ErTmGeI2 (space group R3m) was studied in r²SCAN+rVV10, where its E$_{form}$ equals -1.41 eV atom⁻¹.
Within r²SCAN+rVV10, Sr$_{2}$NiCu (space group R3m) is found to have an E$_{form}$ of -0.01 eV atom⁻¹.
A configurationally random alloy of Pb$_{0.756}$Sn$_{0.244}$Se (space group Fm-3m) was studied in r²SCAN+rVV10, where its E$_{form}$ equals -0.61 eV atom⁻¹.
ScB12 (space group Fm-3m) was studied in r2SCAN, where its E$_{form}$ equals -0.23 eV atom⁻¹.
Within r2SCAN, a configurationally random alloy of La$_{0.75}$Mg$_{0.25}$CoGe (space group P4/nmm) is found to have an E$_{form}$ of -0.47 eV atom⁻¹.
Within r2SCAN, a configurationally random alloy of Cu$_{2}$HgSiSe$_{2.5}$S$_{1.5}$ (space group Pmn2$_{1}$) is found to have an E$_{form}$ of -0.40 eV atom⁻¹.
Within r2SCAN, RbLaO$_{2}$ (space group R-3m) is found to have an E$_{form}$ of -2.83 eV atom⁻¹.
Within r²SCAN+rVV10, PdSbTe$_{3}$ (space group C2/m) is found to have an E$_{form}$ of -0.17 eV atom⁻¹.
Within r2SCAN, a configurationally random alloy of Mn$_{0.5}$Ga$_{0.5}$Pd$_{2}$ (space group Pnma) is found to have an E$_{form}$ of -0.53 eV atom⁻¹.
Measurements on ZnMn2O4 (I41/amd) find a formation enthalpy of -1337 kJ/mol (hetaerolite, 298.15 K). ZnMn2O4 (space group I41/amd) was studied in r²SCAN+U, where its E$_{form}$ equals -1.97 eV atom⁻¹.
A configurationally random alloy of V$_{0.25}$Ti$_{0.75}$O$_{2}$ (space group C2/m) was studied in r²SCAN+U, where its E$_{form}$ equals -3.08 eV atom⁻¹.
CaBi$_{2}$O$_{4}$ (space group C2/m) was studied in r2SCAN, where its E$_{form}$ equals -1.85 eV atom⁻¹.
A configurationally random alloy of Pt$_{0.857}$Nb$_{0.143}$Se$_{2}$ (space group P-3m1) was studied in r²SCAN+rVV10, where its E$_{form}$ equals -0.48 eV atom⁻¹.
Within r2SCAN, SrV$_{2}$O$_{6}$ (strontium metavanadate) (space group C2/c) is found to have an E$_{form}$ of -2.80 eV atom⁻¹.
As measured, BaO (Fm-3m) has a formation enthalpy of -548 kJ/mol (298.15 K). rock-salt barium oxide (space group Fm-3m) was studied in r2SCAN, where its E$_{form}$ equals -2.76 eV atom⁻¹.
Within r2SCAN, a configurationally random alloy of (Ta$_{0.25}$Nb$_{0.75}$)$_{2}$GaC (space group P6$_{3}$/mmc) is found to have an E$_{form}$ of -0.60 eV atom⁻¹.
Within r²SCAN+rVV10, Mg5TeSe4 (space group I-4m2) is found to have an E$_{form}$ of -1.35 eV atom⁻¹.
A configurationally random alloy of (As$_{0.6335}$Sb$_{0.3665}$)$_{2}$Te$_{3}$ (space group R-3m) was studied in r²SCAN+rVV10, where its E$_{form}$ equals -0.03 eV atom⁻¹.
Within r²SCAN+rVV10, RbAgBi$_{2}$Br$_{8}$ (space group P-1) is found to have an E$_{form}$ of -0.91 eV atom⁻¹.
Within r²SCAN+rVV10, a configurationally random alloy of SnSSe (Se fraction 0.625) (space group Pnma) is found to have an E$_{form}$ of -0.49 eV atom⁻¹.
Within r2SCAN, Sc$_{5}$Mg$_{4}$Pd$_{2}$ (space group Pbam) is found to have an E$_{form}$ of -0.39 eV atom⁻¹.
Within r2SCAN, ScZrN$_{2}$ (space group P4/mmm) is found to have an E$_{form}$ of -2.11 eV atom⁻¹.
Within r²SCAN+rVV10, CaIrF$_{6}$ (space group C2/m) is found to have an E$_{form}$ of -2.63 eV atom⁻¹.
Within r2SCAN, Y14ScIn (space group P4/mmm) is found to have an E$_{form}$ of -0.02 eV atom⁻¹.
La$_{4}$GeSe$_{3}$ (space group I4/mmm) was studied in r²SCAN+rVV10, where its E$_{form}$ equals -2.03 eV atom⁻¹.
Ni2PTe2 (space group P63/mmc) was studied in r²SCAN+rVV10, where its E$_{form}$ equals -0.27 eV atom⁻¹.
Within r²SCAN+U, Zn$_{2}$NiO$_{4}$ (space group Imma) is found to have an E$_{form}$ of -1.27 eV atom⁻¹.
Within r2SCAN, a configurationally random alloy of BaRuCrAs$_{2}$ (space group I4/mmm) is found to have an E$_{form}$ of -0.73 eV atom⁻¹.
Zr$_{2}$Ni$_{12}$P$_{7}$ (space group P-6) was studied in r2SCAN, where its E$_{form}$ equals -0.78 eV atom⁻¹.
Within r2SCAN, a configurationally random alloy of Cu$_{2}$ZnGe$_{0.375}$Sn$_{0.625}$S$_{4}$ (space group I-42m) is found to have an E$_{form}$ of -0.56 eV atom⁻¹.
Cu$_{2}$V$_{6}$O$_{15}$ (space group P-1) was studied in r2SCAN, where its E$_{form}$ equals -2.29 eV atom⁻¹.
Within r²SCAN+U, Ba4Y2Fe2O11 (space group Pmc21) is found to have an E$_{form}$ of -2.82 eV atom⁻¹.